| formula | symmetry | functional | surface energy [J/m²] | work function [eV] |
|---|---|---|---|---|
| Ba6GaZn2 | Fmmm, #69 | r2SCAN+rVV10, for its lowest face | 0.31 | 2.59 |
| Ti6N5 | C2/m | r2SCAN, for its lowest face | 1.64 | 2.88 |